Simulation summary

| Compound | Symmetry | Case | Functional | Result |
|---|---|---|---|---|
| Bi4 Cl3 P3 | C2/m | under biaxial strain of -0.75% in the (001) plane | PBE+D3(BJ) | a 19.19 angstrom; lattice parameter b 3.538 angstrom; unit cell dimension c 7.381 angstrom; ρ$_{calc}$ 6.918 g/cm3; mean nearest-neighbour distance 2.751 angstrom; minimum distance from P to its nearest neighbors 2.307 angstrom |
| Mo1 S3 Se1 W1 | P3m1 | under biaxial strain of -0.8% in the (0001) plane | LDA | strain energy per atom 2.317 meV/atom; ⟨σ$_{∥}$⟩ (tension positive) -2.405 GPa |